Rb2TeO4 (I4/mmm) by TASK → hole eff. mass (directional harmonic avg.) 2.422 m_e